{"formula": "TaMoFe4", "sg": "P-3m1", "xc": "DFT-r2SCAN", "net magnetic moment [μB/atom]": 1.33}
{"formula": "Ca2ScRuO6", "sg": "C2/m", "xc": "DFT-PBEsol", "volume [Å³/atom]": 11.8}
{"formula": "Ni3Zn2Sn", "sg": "P-3m1", "case": "shear strain of +2.4% between the [11-20] and [0001] directions", "xc": "DFT-r2SCAN", "mean distance to the nearest neighbour [Å]": 2.479, "shortest distance from Sn to its first shell of neighbours [Å]": 2.555, "longest distance from Sn to its first shell of neighbours [Å]": 2.581}
{"formula": "WCoPt2", "sg": "I4/mmm", "case": "↑↓↑↓ spin stacking of (001) planes", "xc": "DFT-PBEsol", "net magnetic moment [μB/atom]": 0.00}
{"formula": "Sc3Au2Ag", "sg": "P4/mmm", "xc": "DFT-PBEsol", "bulk modulus [GPa]": 108}
{"formula": "Ta4IrCu3", "sg": "Pmmm", "case": "under uniaxial strain of +1.5% in the [010] direction", "xc": "DFT-r2SCAN", "volume [Å³/atom]": 15.1}
{"formula": "LuNiZn4", "sg": "F-43m", "xc": "DFT-PBEsol", "computed band gap [eV]": 0.00}
{"formula": "Cs2UI6", "sg": "P-3m1", "xc": "DFT-r2SCAN", "formation energy [eV/atom]": -1.64}
{"formula": "MgZrPd2", "sg": "Cmmm", "case": "+1.5% (100) biaxial strain", "xc": "DFT-PBEsol", "volume [Å³/atom]": 17.1}
{"formula": "BaFeN3", "sg": "Pmc21", "xc": "DFT-PBEsol", "volume [Å³/atom]": 16.7}
{"formula": "rhombohedral KNbO3", "sg": "R3m", "lab value": "KNbO3 (rhombic, Amm2): density 4.64 g/cm³", "xc": "DFT-HSE06", "lattice constant a [Å]": 5.671, "lattice constant c [Å]": 6.983, "density [g/cm³]": 4.611, "mean distance to the nearest neighbour [Å]": 2.049, "shortest distance from Nb to its first shell of neighbours [Å]": 1.873, "longest distance from Nb to its first shell of neighbours [Å]": 2.159}
{"formula": "In2Si2O7", "sg": "P21/m", "xc": "DFT-PBEsol", "remark": "doubtful", "hole mass (harmonic mean over directions) [m_e]": 3.770}
{"formula": "Ti2Te", "sg": "P63/mmc", "xc": "BLYP", "density of states within about 0.2 eV of the Fermi level [states/eV per atom]": 0.944}
{"formula": "MgHfRh4Zn2", "sg": "P4/mmm", "xc": "PET-MAD-S 1.6 (machine-learned potential)", "remark": "without LO-TO splitting", "highest zone-center phonon frequency [cm-1]": 323}
{"formula": "C2H4N2NiSe4", "sg": "P21/c", "case": "at the lattice parameters of C2H4N2NiS4", "xc": "HISS", "remark": "doubtful", "hole mass (harmonic mean over directions) [m_e]": 1.605}
{"formula": "TiPd3Au2", "sg": "Cmmm", "xc": "PBEsol+DMFT", "largest lasting moment of a d shell in the paramagnet [μB]": 0.188, "largest instantaneous moment of a d shell [μB]": 1.602, "mass enhancement of the quasiparticles": 1.146}
{"formula": "HgSnSeTe", "sg": "Amm2", "xc": "DFT (LDA)", "volume [Å³/atom]": 26.8}
{"formula": "MgIrSn2", "sg": "Cmcm", "xc": "PET-OMat-S (machine-learned potential)", "formation energy [eV/atom]": -0.33}
{"formula": "ordered TaW4.5Mo0.5", "sg": "P-3m1", "xc": "DFT-r2SCAN", "lattice constant a [Å]": 4.503, "lattice constant c [Å]": 11.08, "density [g/cm³]": 18.03, "mean distance to the nearest neighbour [Å]": 2.745, "shortest distance from Mo to its first shell of neighbours [Å]": 2.730, "longest distance from Mo to its first shell of neighbours [Å]": 2.750}
{"formula": "Mn3Si", "sg": "Fm-3m", "case": "+0.5% (001) biaxial strain", "xc": "MACE-MPA-0 (machine-learned potential)", "energy relative to the unstrained cell [meV/atom]": 0.355, "mean in-plane stress, positive in tension [GPa]": 1.042}
{"formula": "K2MgCl2I2", "sg": "I4/mmm", "case": "pressurized to 1 GPa", "xc": "MN12-SX", "computed smallest direct gap [eV]": 4.944, "median energy of the optical transitions [eV]": 9.245}
{"formula": "Ag5Cu3", "sg": "I4mm", "xc": "DFT-PBEsol", "lowest optical phonon at the zone centre (negative if imaginary) [cm⁻¹]": 88.64}
{"formula": "Nb4GaC2", "sg": "R-3m", "case": "under uniaxial strain of -1% in the [11-20] direction", "xc": "PET-MAD-S 1.6 (machine-learned potential)", "energy relative to the unstrained cell [meV/atom]": 1.260, "uniaxial stress, positive in tension [GPa]": -2.711}
{"formula": "MnCu14Al", "sg": "P4/mmm", "xc": "PBEsol+SOC", "computed band gap [eV]": 0.00}
{"formula": "AgH2OCl", "sg": "Pmma", "case": "-2% (001) biaxial strain", "xc": "DD-r²SCANH", "onset of strong absorption (10 per μm) [eV]": 6.452, "reflectance at 589 nm [%]": 6.828, "refractive index at 589 nm": 1.708, "extinction coefficient at 589 nm": 0.000, "refractive index at 193 nm": 2.116, "extinction coefficient at 193 nm": 0.143}
{"formula": "Sr2NiSi3", "sg": "P-62m", "xc": "DFT-r2SCAN", "volume [Å³/atom]": 22.0}
{"formula": "Ca2Co3Au", "sg": "R-3m", "xc": "DFT-PBEsol", "density [g/cm³]": 7.770, "mean distance to the nearest neighbour [Å]": 2.683, "lattice constant a [Å]": 5.010, "lattice constant c [Å]": 13.39, "mean distance from the Au site to its 12 nearest neighbours [Å]": 2.810}
{"formula": "BaCu2GaS4", "sg": "I-42m", "xc": "DFT-r2SCAN", "formation energy [eV/atom]": -0.99}
{"formula": "V3B2", "sg": "P4/mbm", "case": "under biaxial strain of +1.6% in the (001) plane, other dimensions fixed", "xc": "DFT-r2SCAN", "remark": "doubtful: two programs disagree under PBEsol", "reflectance at 589 nm [%]": 53.32, "extinction coefficient at 589 nm": 3.111, "refractive index at 193 nm": 1.605, "extinction coefficient at 193 nm": 2.529}
{"formula": "Zn2P2O7", "sg": "P21/c", "xc": "HSE06+BSE", "refractive index at 589 nm with excitons": 1.758}
{"formula": "V4NiGaC2", "sg": "P-6m2", "xc": "DFT-PBEsol", "computed band gap [eV]": 0.00}
{"formula": "LaLi3Al2", "sg": "P6/mmm", "xc": "DFT-PBEsol", "density of states within about 0.2 eV of the Fermi level [states/eV per atom]": 0.717}